trigonal ThPbI6 [P-31c], Cl incorporated on the I sublattice, site fraction 1/24; vdW-DF2 (remark: doubtful: it includes the strain energy of another functional's geometry); energy of substitution: -0.9 eV
tetragonal IrCo2Al3 [P4/mmm], In incorporated on the Ir sublattice, site fraction 1/4; DFT (LDA) (remark: doubtful); total spin magnetic moment of the cell: 0.000 Bohr magnetons
rhombohedral Sc2AuAl3 [R-3m], neutral Al on the Sc site, 24-atom host supercell; HSEsol; density of states N(E) averaged over approximately EF ± 0.4 eV: 0.500 states/eV per atom
trigonal ScCuGe [P31m], Si incorporated on the Ge sublattice (next to 3 Cu and 6 Sc), site fraction 1/9; DFT (r2SCAN); density of states N(E) averaged over approximately EF ± 0.4 eV: 0.191 states/eV per atom